Simulation summary

the gas-phase oxygen transfer Ir(acac) + N2O → IrO(acac) + N2 (acac: acetylacetonate) was studied in transition-state theory with Eckart tunneling on ωB97M-V//ωB97X-D3(BJ) (remark: this method missed its lab check on rates; in ωB97M-V at 300 °C it's limited by collisions, so only an upper bound; needs a change of spin, so may be far slower; overstated, as the saddle lies below the reactants; strong spin-orbit coupling is left out), where its decadic logarithm of the fraction of reactive collisions for the singlet pathway in the infinite-pressure limit at 100 °C equals 0.0, its decadic logarithm of the fraction of reactive collisions for the singlet pathway in the infinite-pressure limit at 200 °C equals 0.0, its decadic logarithm of the fraction of reactive collisions for the singlet pathway in the infinite-pressure limit at 300 °C equals -0.1 and its decadic logarithm of the fraction of reactive collisions for the singlet pathway in the infinite-pressure limit at 400 °C equals -0.3.